Calculated properties

## GaIr₆Ru (P4/mmm, No. 123)
r²SCAN results
ρλ figure of merit along the worst transport axis: 16.7 ×10⁻¹⁶ Ω m²

## PtRhSc₂ (Fm3̄m, No. 225)
r²SCAN results
real part of the dielectric function at 633 nm: -6.8
dielectric loss factor ε″ at 633 nm wavelength: 7.1

## Na3VO3Se (R3c)
r²SCAN results
V_zz(Na): -0.95 ×10²¹ V/m²
asymmetry parameter of the electric field gradient at Na: 0.09
absolute value of the nuclear quadrupole coupling constant of sodium: 2.39 MHz
highest nuclear quadrupole resonance frequency of sodium: 1.20 MHz
V_zz(V): 6.54 ×10²¹ V/m²
asymmetry parameter of the electric field gradient at V: 0.00

## Ga₂CdPt₂Li (P3̄m1, No. 164)
r²SCAN results
electron occupation of the 5d subshell per platinum atom: 9.1
DOS-weighted average of E − E_F over occupied Pt 5d states: -3.56 eV
electron occupation of the 4d subshell per cadmium atom: 9.9
DOS-weighted average of E − E_F over occupied Cd 4d states: -9.31 eV
electron occupation of the 4s subshell per gallium atom: 1.3
DOS-weighted average of E − E_F over occupied Ga 4s states: -7.06 eV